Computed values

At the HSE06 + transition-state theory with r2SCAN prefactors level, H interstitial in amorphous Ga-Zn-O (Ga:Zn = 1:5) (simulation cell of 150 atoms, sample ID 5) (remark: a learned potential made the glass; the activation energy is too high, to judge by measurements) shows a log10 of the diffusivity's Arrhenius prefactor in cm²/s (charge +1, 100 to 400 °C) of -0.2.

According to HISS + transition-state theory with r2SCAN prefactors, H interstitial in amorphous In-Ga-O (In:Ga = 3:1) (simulation cell of 180 atoms, sample ID 4) (remark: a learned potential made the glass; the activation energy is too high, to judge by measurements; corrected for the glass's own relaxation) has a log10 of the diffusivity's Arrhenius prefactor in cm²/s (charge +1, 100 to 400 °C) of -1.9.

At the DD-PBE0 + transition-state theory with r2SCAN prefactors level, H interstitial in amorphous In-Ga-O (In:Ga = 1:2) (simulation cell of 180 atoms, sample ID 8) (remark: a learned potential made the glass; the activation energy is too high, to judge by measurements) shows a log10 of the diffusivity's Arrhenius prefactor in cm²/s (charge +1, 100 to 400 °C) of -0.9.

According to HISS + transition-state theory with r2SCAN prefactors, H interstitial in amorphous In-Ga-O (In:Ga = 1:1) (simulation cell of 180 atoms, sample ID 8) (remark: a learned potential made the glass; the activation energy is too high, to judge by measurements) has a log10 of the diffusivity's Arrhenius prefactor in cm²/s (charge +1, 100 to 400 °C) of -0.6.

At the HISS + transition-state theory with r2SCAN prefactors level, H interstitial in amorphous In-Zn-O (In:Zn = 1:3) (simulation cell of 153 atoms, sample ID 2) (remark: a learned potential made the glass; the activation energy is too high, to judge by measurements) shows a log10 of the diffusivity's Arrhenius prefactor in cm²/s (charge +1, 100 to 400 °C) of -0.6.

At the HISS + transition-state theory with r2SCAN prefactors level, interstitial hydrogen in low-density amorphous InGaZnO₄ (5.53 g/cm³) (simulation cell of 168 atoms, sample ID 8) (remark: a learned potential made the glass; the activation energy is too high, to judge by measurements) shows a log10 of the diffusivity's Arrhenius prefactor in cm²/s (charge +1, 100 to 400 °C) of -1.0.

At the r2SCAN + transition-state theory level, interstitial H in amorphous In-Ga-Zn oxide (In:Ga:Zn = 2:1:2) (161-atom sample no. 7) (remark: a learned potential made the glass; the activation energy is too high, to judge by measurements) shows a log10 of the diffusivity's Arrhenius prefactor in cm²/s (charge +1, 100 to 400 °C) of -1.0.